Computed values

crystal & space group & method & result \\
\hline
Ba2ZnSbO6 & R-3m & HSE06 hybrid DFT & sizes of the largest moments within atomic spheres (O) 0.27 μB; sizes of the largest moments within atomic spheres (Zn) 0.22 μB \\
tetragonal Ca-Ni-Pt-Ga compound Ca$_{2}$NiPt$_{4}$Ga$_{3}$ & P$\bar{4}$m2, No. 115 & r2SCAN meta-GGA & net moment 0.0 μB per atom \\
orthorhombic Y-Ni-Al compound Y$_{3}$NiAl & Pnma, No. 62 & r2SCAN meta-GGA & nearest neighbours (Ni–Al) 2.42 Å; nearest neighbours (Y–Ni) 2.82 Å \\
orthorhombic yttrium gold selenide YAuSe$_{2}$ & Pmn2$_{1}$, No. 31 & HSE06 hybrid DFT & computed band gap 1.8 eV \\
hexagonal potassium cobalt sulfide K$_{6}$CoS$_{4}$ & P6$_{3}$mc, No. 186 & r2SCAN+rVV10 & bulk over shear modulus 2.01; longitudinal sound speed 4.44 km/s; transverse sound speed 2.43 km/s; mean sound speed 2.70 km/s; Debye temperature 265 K; minimum lattice thermal conductivity 0.56 W/(m K) \\
rhombohedral nickel lead sulfide Ni$_{3}$Pb$_{2}$S$_{2}$ & R$\bar{3}$m, No. 166 & r2SCAN meta-GGA & field gradient Vzz (Ni) -1.61 ×10²¹ V/m²; field gradient's asymmetry (Ni) 0.81; quadrupole coupling size (Ni) 6.32 MHz; highest NQR line (Ni) 3.48 MHz; field gradient Vzz (S) -1.24 ×10²¹ V/m²; field gradient's asymmetry (S) 0.00 \\
rhombohedral rubidium strontium zinc fluoride Rb$_{2}$SrZn$_{3}$F$_{12}$ & R$\bar{3}$m, No. 166 & r2SCAN meta-GGA & states at the Fermi level per eV per atom of its element (Sr 4d) 0.007; states at the Fermi level per eV per atom of its element (Zn 3d) 0.41; states at the Fermi level per eV per atom of its element (F 2p) 0.24 \\
cubic ZrHfSrBaO$_{6}$ & F$\bar{4}$3m, No. 216 & r2SCAN shifted to the HSE06 gap & onset of direct absorption at 10 per μm 5.84 eV; direct absorption at 589 nm 0.00 per μm; efficiency of an ideal solar cell 0.5 μm thick by direct absorption 0.0 % \\
orthorhombic francium nickel selenide Fr$_{2}$NiSe$_{2}$ & Immm, No. 71 & r2SCAN+rVV10 shifted to the HSE06 gap & refractive index at 589 nm (along a) 2.93; refractive index at 589 nm (along b) 2.44; refractive index at 589 nm (along c) 2.23 \\
InSn2Bi & Pmmn & r2SCAN+rVV10 & bulk modulus 54 GPa \\
hexagonal chromium vanadium selenide CrVSe$_{4}$ & P$\bar{6}$m2, No. 187 & r2SCAN+rVV10 & bulk over shear modulus 1.71; longitudinal sound speed 3.56 km/s; transverse sound speed 2.04 km/s; mean sound speed 2.27 km/s; Debye temperature 247 K; minimum lattice thermal conductivity 0.57 W/(m K) \\
tetragonal La-Pt-Bi compound La$_{5}$Pt$_{2}$Bi & I4/mcm, No. 140 & r2SCAN meta-GGA & net spin moment (with spin-orbit coupling) 0.61 μB per formula unit \\